Calculated properties

compound  symmetry  method  result
Zr$_3$Nb$_2$Ge$_3$  P6$_3$/mcm  r²SCAN  interband ε$_2$ at 0.5 eV 49; interband ε$_2$ at 0.75 eV 33; interband ε$_2$ at 1 eV 23; interband ε$_2$ at 1.25 eV 27; interband ε$_2$ at 1.5 eV 28; interband ε$_2$ at 2 eV 23
SrPdGaSn  R3m  r²SCAN  interband ε$_2$ at 3 eV 8.8; interband ε$_2$ at 5 eV 5.3
Sr$_3$Pd$_3$Sb  Cmcm  r²SCAN  interband ε$_2$ at 0.5 eV 46; interband ε$_2$ at 0.75 eV 28; interband ε$_2$ at 1 eV 23; interband ε$_2$ at 1.25 eV 16; interband ε$_2$ at 1.5 eV 13; interband ε$_2$ at 2 eV 12
BaBiO$_3$  Pm$\bar{3}$m  r²SCAN  interband ε$_2$ at 0.5 eV 0.00; interband ε$_2$ at 0.75 eV 0.00; interband ε$_2$ at 1 eV 0.00; interband ε$_2$ at 1.25 eV 0.00; interband ε$_2$ at 1.5 eV 0.00; interband ε$_2$ at 2 eV 0.00